Computed values

According to r²SCAN molecular dynamics, the recoil ejection of SiBr from the surface of hydrogen-terminated silicon (111) surface (one H per topmost atom) after replacing 2.6 hydrogen atoms per square nanometer with bromine (COM kick to SiBr along the outward normal, 3 Si-Si bonds to slab, group's Si at depth 2.25 Å from topmost atom, A$_{cell}$ = 1.15 nm², T = 0 K) (remark: not checked against measurements) has an outward kinetic energy left to the SiBr once it has escaped (estimated after a recoil of 19.78 eV) of 9.77 eV and an outward kinetic energy left to the SiBr once it has escaped (estimated after a recoil of 22.07 eV) of 12.85 eV.